Calculated properties

r2SCAN+rVV10 run on individual manganese atom adsorbed on TiN(111) with a full oxygen adlayer continuing the nitrogen sublattice, before reaction with the surface (remark: this method missed its lab check; an idealized termination) finished: adatom adsorption energy vs. free atom, sign chosen so that positive means bound = 2.72 eV